DFT results

ωB97M-V//ωB97X-D3(BJ) predicts that gaseous As(NEtMe)2(OH) (name: bis(ethylmethylamino)(hydroxy)arsine) has a N 2p character of the orbital vacated on vertical ionization of 63 %, a H 1s character of the orbital vacated on vertical ionization of 13 %, an As 4p character of the orbital vacated on vertical ionization of 11 %, a C 2p character of the orbital vacated on vertical ionization of 5 %, an As 4s character of the orbital vacated on vertical ionization of 4 % and a r$_{rms}$ (ionized orbital, vertical ionization) of 1.9 angstrom.